Computed values

scalar-relativistic PBE0 predicts that an isolated system of one neutral oxygen atom and one neutral strontium atom (lowest-lying state found, measured from the free-atom dissociation limit) (remark: not checked against measurements) has an interatomic potential at 0.45 Å of 867.7 eV, an interatomic potential at 0.5 Å of 646.2 eV, an interatomic potential at 0.6 Å of 376.5 eV, an interatomic potential at 0.7 Å of 221.0 eV, an interatomic potential at 0.8 Å of 127.8 eV and an interatomic potential at 0.9 Å of 73.42 eV.